Computed values

When tetragonal Mn2 Pt1 (space group I4/mmm) is calculated with r2SCAN meta-GGA, the theoretical band gap E_g is 0.00 eV.
We ran r2SCAN meta-GGA on a (101)-oriented tetragonal Lu1 Ru4 Sn2 Ta1 surface (space group I4₁/amd) and found that its vacuum work function is 3.72 eV.